First-principles data

rhodium metal (space group Fm-3m, No. 225), [1-12] step on the (110) surface, no reconstruction, monolayer-high, from the (5 3 -1) vicinal surface with 4.4 Å wide terraces / r2SCAN+rVV10 on rescaled PBEsol geometries (remark: this method missed its lab check; run without spin, though a magnetic state lies lower) / step formation energy E_step per unit cell along the step 332 meV / E_step per unit length 71.5 meV/Å
nickel (space group Fm-3m, No. 225), [010] step on the (100) surface, no reconstruction, monolayer-high, from the (401) vicinal surface with 6.9 Å wide terraces / DFT (PBEsol) (remark: the same calculation in r2SCAN+rVV10 missed its lab check) / step formation energy E_step per unit cell along the step 402 meV / E_step per unit length 116.1 meV/Å